rock-salt PbSe (space group Fm-3m) by r2SCAN+rVV10 => calculated band-gap energy 0.57 eV [expt.: band gap = 0.26 eV (NaCl type, at L)]
PdPtSi₂ (space group Pm) by RPBE => calculated band-gap energy 0.00 eV
wurtzite AlN (space group P63mc) by HSE06@PBE => calculated band-gap energy 5.72 eV [expt.: band gap = 6.02 eV (298 K, direct)]
tetragonal zircon VBiO₄ (space group I4₁/amd) by r2SCAN+rVV10 => calculated band-gap energy 2.84 eV